LuSi (Cmcm, No. 63) | PBEsol (remark: not checked against measurements) | λep: 0.255 | transport electron-phonon coupling constant λtr along a: 0.275 | λtr (∥ b): 0.261 | c-axis transport electron–phonon coupling constant: 0.308 | ω_log: 19.1 meV
α-N₄Si₃ (P31c, No. 159), gold in an interstitial position (Auᵢ) | r2SCAN with HSE06 band edges (remark: a lower state may be missing; a charge may not be stable; a further charge may be stable; the carriers may be the host's own) | lower limit of the stable charge states: -5 e
(101) surface of α-cristobalite SiO₂ with a single-silanol density of 4.9 nm⁻², C atom (in C3H9O3Si; bonded to 3 H and O; one of 3 alike) of the adsorbed product of the step O-H* + SiPh(OMe)3 → O-Si(OMe)3* + C6H6, 0.61 nm⁻² coverage | r2SCAN ΔSCF on r2SCAN+rVV10 geometries (remark: its lab check passed, but had no case like this; the product may have lower forms) | C 1s core-electron binding energy (CEBE) from the adsorbate-free substrate's vacuum level on a scale anchored to one measured line: 292.42 eV
fcc Au, substitutional palladium dopant (Pd_{Au}) | PBEsol (remark: this method missed its lab check) | defect relaxation volume: -2.7 Å3 | rate of change of formation energy with (111) in-plane biaxial tensile strain: 19 meV/% | ∂E_form/∂ε for [100] uniaxial loading with free lateral relaxation, tensile strain positive: 2 meV/%
the gas-phase dissociation Zr(OH)2⁻ → Zr(OH)⁻ + OH | ωB97M-V//ωB97X-D3(BJ) (remark: not checked against measurements) | energy of dissociation at 0 K: 5.54 eV
the reaction cyclo[C(CH2)CCHCHCH]* → cyclo[C(CH)CCHCHCH]* + H* on Si-terminated PtSi(011) (axes b < a < c) | RPBE//rev-vdW-DF2 (remark: not checked against measurements) | reaction energy at infinite separation of the adsorbed species: -0.44 eV
cubic O₃Y₂ (Ia3̄, No. 206), defect pair of yttrium-site aluminum and yttrium-site silicon (Al_{Y}–Si_{Y}), charge -1, C1 symmetry, local vibrational mode: the highest of 5 found about its light atoms | HSE06 at r2SCAN's lattice (remark: its lab check passed, but had no case like this; the structure may be metastable in r2SCAN) | harmonic vibrational frequency: 715 1/cm
LuRu (Pm3̄m, No. 221) | PBEsol + Boltzmann transport (remark: the same calculation in r2SCAN missed its lab check) | EMFP at 295 K (ρλ product / phonon-limited resistivity): 7.12 nm | λe (current-weighted, T = 295 K): 9.08 nm
otherwise H-covered Ge(001)-(2×1) with an in-plane strain of −3.0%, reaction B2H6(g) → BH3* + BH3(g) (dissociative adsorption) at the two atoms of one dimer (bare Ge and bare Ge), 2.41 nm² simulation cell | r2SCAN+rVV10 (remark: not checked against measurements) | adsorption energy prior to reaction, negative for binding: -0.31 eV | energy change on going from the separated reactants to the separated products: 1.10 eV | reaction energy ΔE, separated reactants → separated products, at the most favorable site found: 0.64 eV
bare a-HfO₂, aniline adsorbed, in-plane cell area 1.19 nm², pressure of the gas 10 Pa | transition-state theory on rev-vdW-DF2//r2SCAN+rVV10 (remark: this method missed its lab check on desorption; one patch of a glass that a learned potential made) | log10 of the equilibrium fractional coverage by the intact molecule at 250 °C, ignoring reactions: 0.0
amorphous In-Ga-Zn oxide (In:Ga:Zn = 1:1:4), O atom (neighbours Zn at 1.89 Å (which has 3 O), Zn at 2.05 Å (5 O), Zn at 2.06 Å (4 O), Zn at 2.15 Å (4 O); 2.86 Å from the defect) at an O vacancy (charge 0; the missing O was bonded to 4 Zn; nearest metals Zn at 1.7 Å, Zn at 1.8 Å, Zn at 2.0 Å, Zn at 2.1 Å and Zn at 2.8 Å) | LAK on r2SCAN geometries (remark: such values missed their lab check; a learned potential made the glass) | ¹⁷O C_Q: -3.16 MHz | electric field gradient asymmetry parameter: 0.82
O₄SnZn₂ (P4₁22, No. 91), zinc-site bismuth (Bi_{Zn}), 4c Wyckoff site, 4 O neighbors, mean distance 1.99 Å | HSE06 (remark: a further charge may be stable) | lower limit of the stable charge states: 0.00 e